DFT-LDA predicts that silver incorporated on the gold sublattice (Ag(Au)) (6-fold site) in Ba2Pt5Au5 (Pmmm, #47) (1 of 10 replaced) (remark: doubtful: it includes the strain energy of another functional's geometry) has a substitutional energy of 0.22 eV. PET-OMat-S (machine-learned potential) gives a (0001) slab of Ti6Ta2Mo (P-3, #147) (d_slab = 11.2 Å) a surface energy σ of 1.98 J/m^2. HSE06 hybrid DFT predicts that Nb7AlB6 (P-1, #2) (far configuration) (remark: doubtful: it includes the strain energy of another functional's geometry) has a pair interaction energy E_int (negative values indicate attraction) of -0.302 eV. DFT (PBEsol) predicts that NiPt2Ag5 (Cmmm, #65) has a magnetization M of 0.04 μ_B/atom. PBEsol+DMFT predicts that V4In2CN (P-3m1, #164) has a highest long-lived on-site d-electron moment in the paramagnetic (PM) phase of 0.311 μB and a largest instantaneous d-electron local moment of 1.874 μB. HSE06 hybrid DFT predicts that a (10-11) slab of Pd4Ag (R-3m, #166) (d_slab = 4.8 Å) has a work function φ of 4.93 eV. DFT-LDA gives a neutral vacant copper site (Va(Cu)) (site 1 of 2) in Cu3AsSe4 (Pmn2_1, #31) (32 atoms per supercell) a mean density of states in a window of roughly ±0.4 eV centred on EF of 0.381 states/eV per atom. WC predicts that a neutral Ti vacancy (next to 10 Al and 2 Ti) in Ti2PtAl3 (Imma) (24-atom cell) has a mean density of states in a window of roughly ±0.4 eV centred on EF of 0.657 states/eV per atom. HSE06 hybrid DFT gives the (11-20) surface of hcp Sn (P63/mmc) (11.8 Å film) a calculated band-gap energy of 0.00 eV. Measurements on bulk Sn (α, Fd-3m) find a band gap of 0.0 eV (0 K). DFT-LDA gives Ni2AsPO8 (Imm2) (remark: doubtful: it includes the strain energy of another functional's geometry) a formation energy referenced to the I41md phases of NiAsO4 and NiPO4 of 3.524 meV/atom. PET-MAD-S 1.6 (machine-learned potential) predicts that La6Te3SeS2 (C2/m, #12) has a compression modulus of 66 GPa. PET-MAD-S 1.6 (machine-learned potential) gives silver incorporated on the palladium sublattice (Ag(Pd)) in Zr2PtPdAl2 (P-6m2, #187) (1 of 6 replaced) a substitutional energy of 1.25 eV.